Calculated properties

[harmonic transition-state theory on optB88-vdW//rev-vdW-DF2] reaction C2H6* → C2H5* + H* on Si-terminated ZrSi2(021) (axes c < a < b) (remark: the same calculation in rev-vdW-DF2 missed its lab check on barriers; the barrier may be too low, as DFT didn't follow the whole path): log10 of the forward rate constant in s⁻¹ (200 °C) = -1.1, log10 of the forward rate constant in s⁻¹ (300 °C) = 0.9, log10 of the forward rate constant in s⁻¹ (400 °C) = 2.4, log10 of the backward rate constant in s⁻¹ (300 °C, per site at unit coverages) = -3.9, log10 of the reaction probability per collision from the gas (300 °C) = -10.8
[one-shot HSE06 on r2SCAN+rVV10 orbitals and geometries] t-ZrO2 (001) slab in vacuum (P42/nmc, 6 cation layers), orientation given for a 3.6 × 3.6 × 5.2 Å bulk cell, each surface carrying 4 adsorbed H2O per 26 Å² (remark: not checked against measurements; it may have no barrier to the lower form; some molecules are loosely bound and turn easily; sensitive to the arrangement of H; only metastable; the k-mesh can miss a band edge): electron affinity (from the bulk band edge, mean of both faces) = 2.45 eV
[rev-vdW-DF2] reaction CH2NH2* → CH2* + NH2* on Si/Ti-terminated C54-TiSi2(131) (axes a < b < c): C-N distance in the transition state (breaking bond) = 1.98 Å, magnitude of the transition state's imaginary frequency (rigid slab) = 445 cm-1, net Bader charge on the adsorbate in the transition state = -1.02 e, zero-point correction to the forward barrier = -0.14 eV
[r2SCAN+rVV10] clean Cu(111), full inhibitor layer of pivalic acid (bound by tBuCOOH → C5H9O2* + ½ H2), inhibitor coverage 3.4 nm⁻² (molecules), 1.48 nm² cell: diameter of the widest opening once the most weakly held molecule is removed = 3.7 Å, fraction of the surface covered by the molecules' van der Waals spheres = 0.88, diameter of the widest opening = 1.9 Å, mean height of the molecules' top atoms above the surface = 5.7 Å
[rev-vdW-DF2] Si0.5Ge0.5(100)-(2×1), with one H on each dimer atom, band of the bend of GeH bonded to three Si (mixed with the bend of GeH bonded to Ge and two Si; 2 modes per cell) at the reacting site before the step Si-H* + MoO2Cl2 → Si-MoO2Cl* + HCl, 1.2 nm² cell (remark: one random arrangement of the alloy): harmonic wavenumber (intensity-weighted mean) = 542 cm-1
[ωB97M-V without VV10//ωB97X-D3(BJ)] gaseous In(OSiH3), name: (siloxo)indium: dipole moment = 3.13 D
[rev-vdW-DF2] Al(C2H5)3 on the Al/Sc-terminated (111) surface of Al3Sc at an initial Cl coverage of 6.9 atoms nm⁻², supercell area of 1.16 nm² (remark: this method missed its lab check on clean surfaces): adsorption energy (negative if bound) = -0.77 eV
[rev-vdW-DF2] clean (2 × 1) Si(001) surface, band of the symmetric stretch of H bonded to Ge and Si (one mode per cell) at the reacting site after the step Ge2H6(g) → Ge2H5* + H* (at neighbouring atoms of two dimers in one row (bare Si and bare Si)), 2.4 nm² surface cell (remark: not checked against measurements; the product may have lower forms): infrared intensity (per cell, field normal to the surface) = 0.0 km/mol
[HSE06 ΔSCF on r2SCAN geometries] quartz (silicon(IV) oxide) [P3221], Al–F complex (AlSi–FO), charge 0, atom: F with 1 Si at 1.66 Å and 1 Al at 1.89 Å, part of the defect (remark: such values missed their lab check, which had only other elements): core-level F 1s binding-energy shift (relative to F on O's site at charge +1) = -1.68 eV
[r2SCAN+rVV10] clean Mo(110), reaction Hf(OtBu)4 → C16H35HfO4* + H* (by C-H scission; Hf(OtBu)4 = tetrakis(tert-butoxo)hafnium), surface cell area 1.54 nm²: C-H distance at the transition state (a bond that the reaction breaks) = 1.53 Å, lower bound on the transition state's imaginary frequency = 1118 cm-1
[r2SCAN+rVV10] NH2 on unpassivated, bare Pd(111), associative (non-dissociative) adsorption at 0.95 nm⁻² (remark: this method missed its lab check): adsorption energy (negative if bound) = -2.63 eV
[r2SCAN ΔSCF on r2SCAN+rVV10 geometries] bare Ge(100) p(2×2) surface with tilted dimers, Hf atom (in Cl3Hf; bonded to 3 Cl, and to 2 Ge of the surface) of the adsorbed product of the step HfCl4 → HfCl3* + Cl*, adsorbed at an areal density of 0.78/nm² (remark: its lab check passed, but had no case like this; its calibration, in a metal, may not carry over; the product may have lower forms; less sure, as electrons probably drifted into a level that the hole pulls down; less sure for a transition metal in a compound): core-level Hf 4f7/2 binding energy (from the vacuum level of the adsorbate-free surface, calibrated to one measured line) = 21.41 eV
[r2SCAN+rVV10//rev-vdW-DF2] reaction Ir(Me-amd)(CO)2(g) → Ir(s) + CH3CHNCH3(g) + HCN(g) + 2 CO(g) + 1/2 H2(g), Me-amd: N,N'-dimethylacetamidinate (remark: this method missed its lab check, putting depositions too far uphill): electronic reaction energy = 3.29 eV, reaction free energy with each gas at 1 bar (200 °C) = 0.57 eV, reaction free energy with each gas at 1 bar (300 °C) = 0.08 eV, reaction free energy with each gas at 1 bar (400 °C) = -0.41 eV
[binary-encounter-Bethe (BEB) theory on Hartree-Fock orbitals with an ωB97M-V threshold] gaseous BaI2, name: barium diiodide (remark: not checked against measurements; too low, as an outer core shell is left out): electron-impact ionization rate coefficient (Maxwellian electrons, kT = 2 eV) = 2e-15 m³/s, electron-impact ionization rate coefficient (Maxwellian electrons, kT = 3 eV) = 1.1e-14 m³/s, electron-impact ionization rate coefficient (Maxwellian electrons, kT = 5 eV) = 5.2e-14 m³/s, electron-impact ionization rate coefficient (Maxwellian electrons, kT = 10 eV) = 1.9e-13 m³/s
[r2SCAN] aluminium nitride, P incorporated on the Al sublattice (PAl), charge 0, atom: N with 1 P at 1.78 Å and 3 Al at 1.91 to 1.97 Å, 1.8 Å from the defect: Bader charge of N (ground state) = -2.25 e, change in the Bader charge of N (from the perfect crystal) = 0.15 e
[r2SCAN+rVV10] porous organosilicate glass (SiCOH) with two methyl groups to three Si (modelled as Si27C18O45H54), one Xe atom, at one cell's bottleneck, centred 2.54 Å from the nearest atom of the undisturbed glass, closest contact Xe to H 2.84 Å, at the transition state (remark: the glass is a bond-switching model): harmonic wavenumber of the guest with the glass held still (highest mode) = 70 cm-1, harmonic wavenumber of the guest with the glass held still (2nd highest mode) = 40 cm-1